Compound  Space group  Method  B0 [GPa]
potassium zinc zirconium selenide (K₂ZnZrSe₄)  Cm, #8  r2SCAN+rVV10  40
thallium telluride (Tl₅Te₃)  I4/mcm, #140  r2SCAN+rVV10  32
tantalum manganese boride (TaMnB)  Pnma, #62  r²SCAN  242
zinc rhenium nitride (Zn₅Re₂N₈)  P-4, #81  r²SCAN  117